Calculated properties

r²SCAN+rVV10 gives the point defect V_In× in In4SnSe8 (space group I-4) a change of the net moment by a vacancy of 0.81 μB.
r²SCAN+rVV10 predicts that the point defect V_Cu× in Cu2Te3 (space group C2/m) has a change of the net moment by a vacancy of 0.00 μB.
r2SCAN gives the point defect V_Zr× in Zr3Ge (space group P42/n) a change of the net moment by a vacancy of 0.20 μB.
r²SCAN+rVV10 gives the point defect V_Tl× in TlPrTe2 (space group R-3m) (remark: 4f moments left out) a change of the net moment by a vacancy of 0.00 μB.
r2SCAN gives the point defect Vac_O× in Ba2NbVO6 (space group I4/mmm) a change of the net moment by a vacancy of 0.71 μB.
r²SCAN+U predicts that the point defect V_Mn× in LiMn2F7 (space group C2/c) has a change of the net moment by a vacancy of -7 μB.
r2SCAN gives the point defect V_In× in CuAu6In2 (space group P42/mnm) a change of the net moment by a vacancy of 0.00 μB.
r²SCAN+rVV10 predicts that the point defect V_Zn× in BaZnO2 (barium zincate) (space group P3121) has a change of the net moment by a vacancy of 0.00 μB.